DFT results

- Cd2HgZnS4 [#8]: DFT (r2SCAN) volume 24.0 Å³ per atom
- ordered Sn0.5Ge0.5 [#164]: r²SCAN+SOC volume 29.0 Å³ per atom
- TiNbSiC [#164]: hybrid DFT (HSE06) volume 13.2 Å³ per atom
- half-Heusler HfRhAs: DFT (PBEsol) bulk modulus 167 GPa
- CaMnBr4Cl2 [C2]: hybrid DFT (HSE06) calculated band gap 1.05 eV
- LaCuSnS3 [Ama2]: WC calculated band gap 1.25 eV
- RbNaZn2P2 [#99]: PET-MAD-S 1.6 (machine-learned potential) volume 22.6 Å³ per atom
- NaCuC2 [#123], biaxially strained by -1% in the (110) plane: vdW-DF-cx energy relative to the unstrained cell 2.818 meV/atom, mean in-plane stress, positive in tension -2.594 GPa
- SnZnSe2 [P63mc]: optB88-vdW mean electron mass 0.27 electron masses
- MgLuCuP2 [P3m1]: DFT (r2SCAN) energy of formation -1.02 eV per atom
- rhombohedral LaCuO3, +2.4% uniaxial deformation along [0001]: mBEEF calculated band gap 0.00 eV
- Ni2AuAl [#123], keeping the Ni2AuGa lattice: SevenNet-0 (machine-learned potential) (remark: without LO-TO splitting) top optical phonon 246 cm⁻¹
- Y2NiGe [#38]: DFT (PBEsol) energy of formation -0.70 eV per atom
- SbPO4 [#63]: DFT (r2SCAN) volume 13.7 Å³ per atom
- ordered Sn0.2Si0.8 [#74], keeping the GeSi4 lattice: DFT (PBEsol) density of states within about 0.2 eV of the Fermi level 0.124 states/eV per atom
- IrCuZnAl [I-4m2], on the lattice of IrCuZnGa: hybrid DFT (HSE06) lowest optical phonon at the zone centre (negative if imaginary) 93.79 cm⁻¹